compound, space group, case, method, result
Al4TeSe2S, P3m1, "Va_Te^{×}, 32-atom simulation cell", HSE06@PBE, calculated widest band gap in the vicinity of the Fermi level 1.226 eV; calculated energy gap between occupied and unoccupied states 1.226 eV
Mg2RbAsSe, I-4m2, "at a (001) biaxial strain of -1%, indices referred to the ordered structure's axes", PBE, calculated widest band gap in the vicinity of the Fermi level 0.745 eV; calculated energy gap between occupied and unoccupied states 0.745 eV
Pb6S5Se, P-3m1, "Cu_Pb (site 3 of 3), 5.56% Cu doping", PBE0, calculated widest band gap in the vicinity of the Fermi level 1.081 eV; calculated energy gap between occupied and unoccupied states 0.352 eV; total magnetic moment per cell 0.986 μB; maximum site-projected spin moment 0.048 μB
InAlPAs, R3m, "neutral As interstitial, 28-atom cell", PW91, calculated widest band gap in the vicinity of the Fermi level 0.530 eV; calculated energy gap between occupied and unoccupied states 0.000 eV